{"compound": "LuPd₂Al", "space_group": "P6₃/mmc, no. 194", "method": "r2SCAN meta-GGA", "magnetic moment per atom [μB/atom]": 0.00}
{"compound": "LiMg₂InS₄", "space_group": "Pmn2₁, no. 31", "method": "r2SCAN+rVV10", "magnetic moment per atom [μB/atom]": 0.00}
{"compound": "Li₆TeO₆", "space_group": "R3̄, no. 148", "method": "r2SCAN meta-GGA", "magnetic moment per atom [μB/atom]": 0.00}
{"compound": "Rh2NbIn", "space_group": "Fm-3m", "method": "r2SCAN meta-GGA", "magnetic moment per atom [μB/atom]": 0.28}
{"compound": "PbFCl-type CaBrF", "space_group": "P4/nmm, no. 129", "method": "r2SCAN meta-GGA", "magnetic moment per atom [μB/atom]": 0.00}
{"compound": "Ca₂VBr₃Cl₃", "space_group": "P2/m, no. 10", "method": "DFT (PBE)", "magnetic moment per atom [μB/atom]": 0.33}
{"compound": "Sc₂O₃", "space_group": "R3̄c, no. 167", "method": "r2SCAN+U", "magnetic moment per atom [μB/atom]": 0.00}
{"compound": "Nb(BF₄)F₄", "space_group": "Fmm2, no. 42", "method": "r2SCAN meta-GGA", "magnetic moment per atom [μB/atom]": 0.00}
{"compound": "TaNb₄B₅", "space_group": "Cmcm, no. 63", "method": "DFT (PBE)", "magnetic moment per atom [μB/atom]": 0.00}
{"compound": "PbFCl-type LaOI", "space_group": "P4/nmm", "method": "DFT (PBE)", "magnetic moment per atom [μB/atom]": 0.00}
{"compound": "Y4Fe3IrSi4", "space_group": "P-4m2", "method": "r2SCAN meta-GGA", "magnetic moment per atom [μB/atom]": 0.00}
{"compound": "Li2NiF5", "space_group": "P2/m", "method": "r2SCAN+U", "magnetic moment per atom [μB/atom]": 0.00}
{"compound": "PbO", "space_group": "R3m, no. 160", "method": "r2SCAN+rVV10", "magnetic moment per atom [μB/atom]": 0.00}
{"compound": "BaCdSb", "space_group": "Cmc2₁, no. 36", "method": "r2SCAN meta-GGA", "magnetic moment per atom [μB/atom]": 0.00}
{"compound": "Li4Ba", "space_group": "I4/mmm", "method": "DFT (PBE)", "magnetic moment per atom [μB/atom]": 0.00}
{"compound": "NaNiFeO₃", "space_group": "P2₁/m, no. 11", "method": "r2SCAN meta-GGA", "magnetic moment per atom [μB/atom]": 0.00}
{"compound": "double perovskite Sr₂CoNbO₆", "space_group": "Fm3̄m, no. 225", "method": "r2SCAN meta-GGA", "magnetic moment per atom [μB/atom]": 0.00}
{"compound": "TiSiTe₃", "space_group": "P1̄, no. 2", "method": "r2SCAN meta-GGA", "magnetic moment per atom [μB/atom]": 0.00}
{"compound": "Lu2FeGa6", "space_group": "Fm-3m", "method": "DFT (PBE)", "magnetic moment per atom [μB/atom]": 0.00}
{"compound": "Ca₂ZnF₆", "space_group": "Ccce, no. 68", "method": "r2SCAN meta-GGA", "magnetic moment per atom [μB/atom]": 0.00}
{"compound": "C14 HfAl₂", "space_group": "P6₃/mmc, no. 194", "method": "r2SCAN meta-GGA", "magnetic moment per atom [μB/atom]": 0.00}
{"compound": "AuI₂Br", "space_group": "P2₁/c, no. 14", "method": "r2SCAN+D4", "magnetic moment per atom [μB/atom]": 0.00}
{"compound": "tetragonal LaOF", "method": "DFT (PBE)", "magnetic moment per atom [μB/atom]": 0.00}
{"compound": "Ti₃Ta₂Os₅", "space_group": "P4/mmm, no. 123", "method": "DFT (PBE)", "magnetic moment per atom [μB/atom]": 0.00}
{"compound": "Ba₂LaBiO₆", "space_group": "Fm3̄m, no. 225", "method": "DFT (PBEsol)", "magnetic moment per atom [μB/atom]": 0.00}
{"compound": "WNiP", "space_group": "P-62m", "method": "DFT (PBE)", "magnetic moment per atom [μB/atom]": 0.00}
{"compound": "Na₅AlO₄", "space_group": "C2/c, no. 15", "method": "DFT (PBE)", "magnetic moment per atom [μB/atom]": 0.00}
{"compound": "La₃NiSb₅", "space_group": "P6₃/mcm, no. 193", "method": "r2SCAN meta-GGA", "magnetic moment per atom [μB/atom]": 0.00}
{"compound": "MnVO₃", "space_group": "Cc, no. 9", "method": "r2SCAN+U", "remark": "the magnetic order is undecided", "magnetic moment per atom [μB/atom]": 0.20}
{"compound": "Mn₂FePt₄Ga", "space_group": "I4/mmm, no. 139", "method": "r2SCAN meta-GGA", "magnetic moment per atom [μB/atom]": 0.00}
{"compound": "Zn₃Be₂O₅", "space_group": "Cmc2₁, no. 36", "method": "DFT (PBE)", "magnetic moment per atom [μB/atom]": 0.00}
{"compound": "FrBHBr3", "space_group": "Pnma", "method": "HSE06+D3", "magnetic moment per atom [μB/atom]": 0.00}